DFT results

With r²SCAN, we obtain for an O atom (bonded to 3 In and 1 Ga; 3.07 Å from the defect) at an O vacancy holding one H (charge +1; as H on metal; the missing O was bonded to 3 In; nearest metals In at 1.9 Å, In at 2.1 Å, In at 2.3 Å, In at 3.1 Å and Ga at 3.3 Å) in In-Ga-Zn oxide (amorphous, 2:1:1 metal atomic ratio) (remark: such values missed their lab check; a learned potential made the glass) a quadrupole coupling C_Q of ¹⁷O of 1.61 MHz and a field-gradient asymmetry η of 0.75.
With LAK on r2SCAN geometries, we obtain for an O atom (neighbours In at 2.07 Å (which has 5 O), In at 2.18 Å (6 O), In at 2.18 Å (6 O); 1.93 Å from the defect) at an O vacancy (charge +2; the missing O was bonded to 4 In; nearest metals In at 2.1 Å, In at 2.2 Å, In at 2.5 Å, In at 2.7 Å and In at 3.0 Å) in In-Ga-Zn oxide (amorphous, 10:1:1 metal atomic ratio) (remark: such values missed their lab check; a learned potential made the glass; includes a lasting rearrangement of the glass) a quadrupole coupling C_Q of ¹⁷O of 3.84 MHz and a field-gradient asymmetry η of 0.35.
With r²SCAN, we obtain for an O atom (neighbours In at 2.09 Å (which has 4 O), In at 2.12 Å (5 O), Zn at 2.17 Å (4 O), In at 2.18 Å (5 O); 2.32 Å from the defect) at an O vacancy (charge +2; the missing O was bonded to 2 In, 1 Ga and 1 Zn; nearest metals Ga at 2.1 Å, Zn at 2.4 Å, In at 2.4 Å, In at 2.7 Å and Ga at 3.0 Å) in In-Ga-Zn oxide (amorphous, 2:1:2 metal atomic ratio) (remark: such values missed their lab check; a learned potential made the glass; includes a lasting rearrangement of the glass) a quadrupole coupling C_Q of ¹⁷O of 1.49 MHz and a field-gradient asymmetry η of 0.61.
Calculations on an O atom (bonded to 1 In and 2 Ga at 1.87 to 2.21 Å) in InGaZnO4 (amorphous, quench rate = 3 K/ps) (quenched sample no. 6, free of defects) with HSE06 on r2SCAN geometries (remark: such values missed their lab check; a learned potential made the glass) yield a quadrupole coupling C_Q of ¹⁷O of 2.95 MHz.
Calculations on an O atom (bonded to 3 Ga; to 1 In and 2 Ga without the defect; 3.26 Å from the defect) at an O vacancy holding one H (charge -1; as H on metal; the missing O was bonded to 1 In, 1 Ga and 1 Zn; nearest metals Ga at 1.7 Å, In at 2.0 Å, Zn at 2.2 Å, Ga at 3.2 Å and Ga at 3.7 Å) in In-Ga-Zn oxide (amorphous, 1:4:1 metal atomic ratio) with r²SCAN (remark: such values missed their lab check; a learned potential made the glass; metals trap two of the electrons, and in HSE06 such forms are almost never as stable as charge +1) yield a quadrupole coupling C_Q of ¹⁷O of 6.34 MHz and a field-gradient asymmetry η of 0.14.
Calculations on an O atom (bonded to 1 In and 3 Ga; 3.73 Å from the defect) at an O vacancy (charge 0; the missing O was bonded to 3 In and 1 Ga; nearest metals Ga at 1.8 Å, In at 2.0 Å, In at 2.0 Å, In at 2.8 Å and In at 3.6 Å) in amorphous In-Ga oxide (In:Ga = 1:2) with LAK on r2SCAN geometries (remark: such values missed their lab check; a learned potential made the glass) yield a quadrupole coupling C_Q of ¹⁷O of -2.08 MHz.
With LAK on r2SCAN geometries, we obtain for an O atom (bonded to 3 In and 1 Ga; 2.99 Å from the defect) at interstitial H (charge -1; as a hydroxyl; nearest metals In at 2.6 Å, Zn at 2.6 Å, In at 2.7 Å, Ga at 2.8 Å and Ga at 3.0 Å) in In-Ga-Zn oxide (amorphous, 3:2:1 metal atomic ratio) (remark: such values missed their lab check; a learned potential made the glass; it may ionize in a larger cell; metals trap two of the electrons, and in HSE06 such forms are almost never as stable as charge +1) a quadrupole coupling C_Q of ¹⁷O of 2.38 MHz.
Calculations on an O atom (bonded to 1 In, 1 Ga and 1 Zn; to 1 In, 1 Ga and 2 Zn without the defect; 2.44 Å from the defect) at an O vacancy holding one H (charge +1; as H on metal; the missing O was bonded to 1 In and 2 Zn; nearest metals Zn at 1.9 Å, Zn at 1.9 Å, In at 2.8 Å, Ga at 3.2 Å and Ga at 3.4 Å) in amorphous In-Ga-Zn oxide (In:Ga:Zn = 1:1:2) with HSE06 on r2SCAN geometries (remark: such values missed their lab check; a learned potential made the glass) yield a quadrupole coupling C_Q of ¹⁷O of 4.90 MHz.
Calculations on an O atom (bonded to 4 In; 3.53 Å from the defect) at an O vacancy (charge +2; the missing O was bonded to 2 In and 1 Ga; nearest metals Ga at 2.3 Å, In at 2.5 Å, In at 2.5 Å, Ga at 2.6 Å and In at 2.9 Å) in amorphous oxide of In and Ga in the atomic ratio 3:1 with LAK on r2SCAN geometries (remark: such values missed their lab check; a learned potential made the glass) yield a quadrupole coupling C_Q of ¹⁷O of 2.93 MHz.
With r²SCAN, we obtain for an O atom (bonded to 3 In; 3.03 Å from the defect) at an O vacancy (charge +2; the missing O was bonded to 3 In; nearest metals In at 2.1 Å, In at 2.3 Å, In at 2.4 Å, In at 3.0 Å and In at 3.2 Å) in In-Ga-Zn oxide (amorphous, 5:1:6 metal atomic ratio) (remark: such values missed their lab check; a learned potential made the glass) a quadrupole coupling C_Q of ¹⁷O of 5.82 MHz and a field-gradient asymmetry η of 0.20.
Calculations on an O atom (bonded to 1 In, 1 Ga and 2 Zn; to 1 Ga and 2 Zn without the defect; 3.28 Å from the defect) at an O vacancy with one H 2.5 Å away (charge -1; as H on metal; the missing O was bonded to 1 Ga and 2 Zn; the metals nearest to the vacant site are Zn at 1.3 Å, Ga at 1.7 Å, Ga at 2.8 Å, Zn at 2.9 Å and Zn at 3.4 Å) in In-Ga-Zn oxide (amorphous, 1:3:6 metal atomic ratio) with LAK on r2SCAN geometries (remark: such values missed their lab check; a learned potential made the glass; metals trap two of the electrons, and in HSE06 such forms are almost never as stable as charge +1) yield a quadrupole coupling C_Q of ¹⁷O of 1.91 MHz.
Calculations on an O atom (bonded to 3 In and 1 Zn; 3.09 Å from the defect) at an O vacancy (charge 0; the missing O was bonded to 4 In; nearest metals In at 1.9 Å, In at 2.3 Å, In at 2.5 Å, In at 2.7 Å and Zn at 3.1 Å) in amorphous oxide of In and Zn in the atomic ratio 5:1 with HSE06 on r2SCAN geometries (remark: such values missed their lab check; a learned potential made the glass; it may ionize in a larger cell) yield a quadrupole coupling C_Q of ¹⁷O of -2.15 MHz.
Calculations on an O atom (bonded to 2 Ga and 2 Zn; 3.66 Å from the defect) at an O vacancy (charge +2; the missing O was bonded to 2 Ga and 1 Zn; nearest metals Zn at 2.2 Å, Ga at 2.4 Å, Ga at 2.9 Å, Zn at 3.3 Å and Ga at 3.3 Å) in amorphous oxide of Ga and Zn in the atomic ratio 5:1 with r²SCAN (remark: such values missed their lab check; a learned potential made the glass; includes a lasting rearrangement of the glass) yield a quadrupole coupling C_Q of ¹⁷O of -1.87 MHz and a field-gradient asymmetry η of 0.82.
Calculations on an O atom (bonded to 1 In, 1 Ga and 1 Zn; to 1 In, 2 Ga and 1 Zn without the defect; 3.39 Å from the defect) at interstitial H (charge -1; as H on metal; nearest metals Ga at 1.5 Å, Zn at 2.3 Å, Ga at 3.1 Å, Ga at 3.2 Å and Ga at 3.2 Å) in In-Ga-Zn oxide (amorphous, 1:2:1 metal atomic ratio) with HSE06 on r2SCAN geometries (remark: such values missed their lab check; a learned potential made the glass; usually not the lowest form at this charge) yield a quadrupole coupling C_Q of ¹⁷O of 5.14 MHz.
With LAK on r2SCAN geometries, we obtain for an O atom (bonded to 2 In and 2 Zn; 3.64 Å from the defect) at interstitial H (charge -1; as a hydroxyl; nearest metals Zn at 2.3 Å, Zn at 2.4 Å, In at 2.8 Å, Zn at 3.0 Å and In at 3.0 Å) in amorphous oxide of In and Zn in the atomic ratio 1:2 (remark: such values missed their lab check; a learned potential made the glass; it may ionize in a larger cell; metals trap two of the electrons, and in HSE06 such forms are almost never as stable as charge +1; the sign means little, as η is near 1) a quadrupole coupling C_Q of ¹⁷O of -1.86 MHz.
Calculations on an O atom (bonded to 1 Ga and 3 Zn at 1.85 to 2.08 Å) in In-Ga-Zn oxide (amorphous, 1:1:4 metal atomic ratio) (quenched sample no. 6, free of defects) with HSE06 on r2SCAN geometries (remark: such values missed their lab check; a learned potential made the glass) yield a quadrupole coupling C_Q of ¹⁷O of 2.94 MHz.
Calculations on an O atom (bonded to 1 In and 2 Ga; 3.36 Å from the defect) at interstitial H (charge -1; as a hydroxyl; nearest metals Ga at 2.3 Å, Ga at 2.8 Å, Ga at 2.8 Å, Ga at 2.8 Å and Ga at 3.2 Å) in amorphous In-Ga oxide (In:Ga = 1:5) with LAK on r2SCAN geometries (remark: such values missed their lab check; a learned potential made the glass; the structure isn't a minimum in HSE06; metals trap two of the electrons, and in HSE06 such forms are almost never as stable as charge +1) yield a quadrupole coupling C_Q of ¹⁷O of 4.26 MHz.
Calculations on an O atom (bonded to 4 In; 3.75 Å from the defect) at an O vacancy (charge 0; the missing O was bonded to 3 In; nearest metals In at 1.8 Å, In at 2.0 Å, In at 2.6 Å, In at 3.5 Å and In at 3.8 Å) in amorphous In2O3 with LAK on r2SCAN geometries (remark: such values missed their lab check; a learned potential made the glass; the structure isn't a minimum in HSE06) yield a quadrupole coupling C_Q of ¹⁷O of 3.42 MHz.
Calculations on an O atom (bonded to 1 Ga and 2 Zn; 3.49 Å from the defect) at an O vacancy holding two H (charge 0; as two H on metals; the missing O was bonded to 1 Ga and 3 Zn; nearest metals Ga at 1.8 Å, Zn at 2.1 Å, Zn at 2.2 Å, Zn at 3.1 Å and Zn at 3.2 Å) in amorphous oxide of Ga and Zn in the atomic ratio 1:2 with HSE06 on r2SCAN geometries (remark: such values missed their lab check; a learned potential made the glass; includes a lasting rearrangement of the glass) yield a quadrupole coupling C_Q of ¹⁷O of 4.18 MHz.
Calculations on an O atom (bonded to 3 Ga; 3.84 Å from the defect) at an O vacancy holding one H (charge +1; as H on metal; the missing O was bonded to 3 Ga; nearest metals Ga at 1.9 Å, Ga at 2.2 Å, Ga at 2.6 Å, Ga at 2.7 Å and Ga at 2.9 Å) in non-crystalline Ga2O3 with r²SCAN (remark: such values missed their lab check; a learned potential made the glass) yield a quadrupole coupling C_Q of ¹⁷O of 5.21 MHz and a field-gradient asymmetry η of 0.17.
Calculations on an O atom (bonded to 3 Ga and 1 Zn; 2.63 Å from the defect) at interstitial H (charge -1; as a hydroxyl; nearest metals Ga at 2.4 Å, Ga at 2.7 Å, Ga at 2.7 Å, In at 2.7 Å and In at 2.8 Å) in In-Ga-Zn oxide (amorphous, 1:3:2 metal atomic ratio) with r²SCAN (remark: such values missed their lab check; a learned potential made the glass; metals trap two of the electrons, and in HSE06 such forms are almost never as stable as charge +1) yield a quadrupole coupling C_Q of ¹⁷O of -2.70 MHz and a field-gradient asymmetry η of 0.56.
Calculations on an O atom (bonded to 1 In, 1 Ga and 1 Zn; to 2 In, 1 Ga and 1 Zn without the defect; 3.42 Å from the defect) at interstitial H (charge -1; as H on metal; nearest metals Zn at 1.6 Å, Zn at 1.8 Å, Zn at 3.0 Å, Zn at 3.6 Å and Ga at 3.7 Å) in In-Ga-Zn oxide (amorphous, 3:1:2 metal atomic ratio) with HSE06 on r2SCAN geometries (remark: such values missed their lab check; a learned potential made the glass; usually not the lowest form at this charge; includes a lasting rearrangement of the glass) yield a quadrupole coupling C_Q of ¹⁷O of 3.47 MHz.
Calculations on an O atom (bonded to 1 In and 3 Ga at 1.87 to 2.29 Å) in In-Ga-Zn oxide (amorphous, 2:3:1 metal atomic ratio) (quenched sample no. 4, free of defects) with HSE06 on r2SCAN geometries (remark: such values missed their lab check; a learned potential made the glass) yield a quadrupole coupling C_Q of ¹⁷O of 2.21 MHz.
Calculations on an O atom (bonded to 1 Ga and 3 Zn at 1.88 to 2.08 Å) (the higher in coupling of 2 such) in amorphous oxide of Ga and Zn in the atomic ratio 1:5 (quenched sample no. 5, free of defects) with r²SCAN (remark: such values missed their lab check; a learned potential made the glass) yield a quadrupole coupling C_Q of ¹⁷O of 2.28 MHz and a field-gradient asymmetry η of 0.63.